Simulation summary

Q: What does PBEsol give for Li2HgSnS2Te2 [Fmm2] (remark: doubtful: it relaxed to a cell whose proportions differ from the given one's by over 8%)?
A: The electron band mass is 0.21 m_0.

Q: What does LDA give for C10H10Cl2ZnN6O2 [P-1] (on the lattice of C10H10Cl2HgN6O2) (remark: doubtful)?
A: The electron band mass is 6.24 m_0.

Q: What does HSE06 give for Na2Ba2UO2S4 [#2] (uniaxial strain ε = +1.2% along [001]) (remark: doubtful)?
A: The electron band mass is 3.69 m_0.

Task: estimate the PBEsol result for Ga2SnGeO7 [#8] (lattice fixed to that of In2SnGeO7).
Answer: electron band mass 0.18 m_0

Q: What does LDA give for SrB2PtO6 [R-3] (-3.6% biaxial strain in the (0001) plane)?
A: The electron band mass is 2.28 m_0.

Q: What does PBEsol+D3 give for BaAgPS4 [#82] (remark: doubtful: it relaxed to a cell whose proportions differ from the given one's by over 8%)?
A: The electron band mass is 1.84 m_0.

Q: What does PBEsol give for Sr4BaO5 [#87] (remark: doubtful)?
A: The electron band mass is 0.50 m_0.

Q: What does HSE06 give for anti-La2O3-type Mg3N2 (+1.5% equibiaxial strain in (11-20))?
A: The electron band mass is 0.20 m_0.

Q: What does PBEsol give for Sr2TeSeV4O16 [C2/m] (at 4.5 GPa)?
A: The electron band mass is 1.22 m_0.

Task: estimate the optPBE-vdW result for C10Br8N2 [#14] (at 1 GPa).
Answer: electron band mass 2.18 m_0

Q: What does r2SCAN give for Sc2InGaO6 [#146] (uniaxial strain ∥ [11-20]: +1.5%, transverse dimensions constant)?
A: The electron band mass is 0.43 m_0.

Q: What does rev-vdW-DF2 give for SnGeSe2 [#31] (uniaxial strain ε = +1% along [100]) (remark: doubtful)?
A: The electron band mass is 0.23 m_0.

Q: What does LAK give for CsPbI3 [#63] (remark: doubtful)?
A: The electron band mass is 0.49 m_0.

Task: estimate the HSE06 result for In2Ga3P5 [Imm2] (-0.8% biaxial strain in the (100) plane).
Answer: electron band mass 0.12 m_0

Q: What does r2SCAN+rVV10 give for C10H14O4Pt [#2] (+0.5% equibiaxial strain in (001)) (remark: doubtful)?
A: The electron band mass is 2.61 m_0.

Task: estimate the HSE06+D3 result for C2N2 [#61] (at 0.5 GPa) (remark: doubtful: the cell may not be fully relaxed).
Answer: electron band mass 2.09 m_0